Simulation summary

- O vacancy near the interface of the (001) face of monoclinic ZrO2 on amorphous SiO2, m-ZrO2, 1.5 Å from interface 1, 3×Zr coordination: HSE (remark: one site in one model; includes a wider rearrangement of the stack; this method missed its lab check) transition level above valence band of monoclinic ZrO2 (+2/+1) 3.52 eV, transition level below conduction band of monoclinic ZrO2 (+2/+1) 1.69 eV, transition level above valence band of amorphous SiO2 (+2/+1) 4.06 eV, transition level below conduction band of amorphous SiO2 (+2/+1) 3.41 eV